Calculated properties

According to diffusion Monte Carlo on cohesion (with LDA's fixed nodes), Cs5CBr4 (space group P-1) has a cohesive energy by diffusion Monte Carlo of 3.31 eV per atom.
According to diffusion Monte Carlo on cohesion (with LDA's fixed nodes), Y₃ScO₆ (space group R-3, #148) has a cohesive energy by diffusion Monte Carlo of 7.36 eV per atom.
According to diffusion Monte Carlo on cohesion (with LDA's fixed nodes), Sc₂Zr₄O₈Se₂S (space group P3m1, #156) has a cohesive energy by diffusion Monte Carlo of 6.90 eV per atom.
According to diffusion Monte Carlo on cohesion (with LDA's fixed nodes), calcium nitride fluoride (space group R-3m, #166) has a cohesive energy by diffusion Monte Carlo of 4.52 eV per atom.
According to diffusion Monte Carlo on cohesion (with LDA's fixed nodes), rutile magnesium fluoride has a cohesive energy by diffusion Monte Carlo of 4.96 eV per atom. In the lab, MgF2 (P42/mnm) shows a cohesive energy of 336.82 kcal/mol (single crystal, atomization enthalpy at 298.15 K).
At the diffusion Monte Carlo on cohesion (with LDA's fixed nodes) level, alpha-aluminum fluoride shows a cohesive energy by diffusion Monte Carlo of 5.47 eV per atom. Experiment gives AlF3 (R-3c) a cohesive energy of 5.35 eV per atom (heats of formation).
According to diffusion Monte Carlo on cohesion (with LDA's fixed nodes), Ba₃P₄ (space group Fdd2, #43) has a cohesive energy by diffusion Monte Carlo of 3.84 eV per atom.
According to diffusion Monte Carlo on cohesion (with LDA's fixed nodes), Be₄As₂S (space group P4₂/nmc, #137) has a cohesive energy by diffusion Monte Carlo of 3.61 eV per atom.
According to diffusion Monte Carlo on cohesion (with LDA's fixed nodes), (ClO2F)(ClO3F) (space group P212121) has a cohesive energy by diffusion Monte Carlo of 1.99 eV per atom.
According to diffusion Monte Carlo on cohesion (with LDA's fixed nodes), cesium strontium iodide (space group Pnma, #62) has a cohesive energy by diffusion Monte Carlo of 3.24 eV per atom.
At the diffusion Monte Carlo on cohesion (with LDA's fixed nodes) level, alpha-lithium nitride shows a cohesive energy by diffusion Monte Carlo of 2.87 eV per atom.
At the diffusion Monte Carlo on cohesion (with LDA's fixed nodes) level, ScZrO₂N (space group Ibca, #73) shows a cohesive energy by diffusion Monte Carlo of 7.10 eV per atom.
At the diffusion Monte Carlo on cohesion (with LDA's fixed nodes) level, Be₄AlO₄N (space group R-3m, #166) shows a cohesive energy by diffusion Monte Carlo of 5.97 eV per atom.
According to diffusion Monte Carlo on cohesion (with LDA's fixed nodes), BaSb2F12 (space group P-1) has a cohesive energy by diffusion Monte Carlo of 4.06 eV per atom.
According to diffusion Monte Carlo on cohesion (with LDA's fixed nodes), MoB₂O₆ (space group Cm, #8) has a cohesive energy by diffusion Monte Carlo of 6.01 eV per atom.
At the diffusion Monte Carlo on cohesion (with LDA's fixed nodes) level, (NH₄)₄P₄O₁₂ (space group Cmce, #64) shows a cohesive energy by diffusion Monte Carlo of 4.25 eV per atom.